Calculated properties

RbK2CdH5 (I4/mcm); r²SCAN; hole effective mass in the ab plane: 4.3 m₀; hole mass parallel to the c-axis: 1.2 m₀
NaBi2USe6 (R3); r²SCAN+rVV10; hole effective mass in the ab plane: 0.64 m₀; hole mass parallel to the c-axis: 0.79 m₀
ScGa2AlS6 (C2/c); r²SCAN; m$_{h}$ at 14° to [100]: 0.57 m₀; hole effective mass at 14 degrees from the direction perpendicular to the ab plane: 2.3 m₀; m$_{h}$* along b: 3.8 m₀
trigonal BaCaCdCl$_{6}$ (P$\bar{3}$1c, trigonal); r²SCAN+rVV10; hole effective mass in the ab plane: 14 m₀; hole mass parallel to the c-axis: 9.7 m₀
Cs2IrF6 (P-3m1); r²SCAN; hole effective mass in the ab plane: 32 m₀
monoclinic C$_{5}$H$_{3}$CuIN$_{3}$S (P2$_{1}$/c, monoclinic); r²SCAN+rVV10; m$_{h}$* along b: 2.6 m₀; hole mass parallel to the c-axis: 3.9 m₀
AcAgOS (P4/nmm); r²SCAN; hole effective mass in the ab plane: 0.72 m₀; hole mass parallel to the c-axis: 1.8 m₀
orthorhombic BeBr$_{2}$·H$_{2}$O (Cmc2$_{1}$, orthorhombic); r²SCAN+rVV10; m$_{h}$* along b: 1.1 m₀; hole effective mass along the a axis: 1.6 m₀; hole mass parallel to the c-axis: 2.3 m₀
monoclinic Nd$_{2}$NiMnO$_{6}$ (P2$_{1}$/c, monoclinic); r²SCAN+U; m$_{h}$* along b: 1.0 m₀; hole effective mass along the a axis: 1.0 m₀; m$_{h}$* (⊥ ab plane): 1.7 m₀
monoclinic Sr$_{2}$GaSbO$_{6}$ (P2$_{1}$/c, monoclinic); r²SCAN; m$_{h}$* along b: 1.2 m₀; hole effective mass along the a axis: 1.5 m₀; m$_{h}$* (⊥ ab plane): 3.4 m₀
C44H22F4N4 (P-1); r²SCAN+rVV10; m$_{h}$* along b: 0.94 m₀; m$_{h}$ at 2° to [100]: 5.4 m₀
monoclinic BaSbF$_{6}$ (C2/m, monoclinic); r²SCAN; m$_{h}$* along b: 22 m₀; m$_{h}$ at 2° to [100]: 22 m₀; hole effective mass at 2 degrees from the direction perpendicular to the ab plane: 24 m₀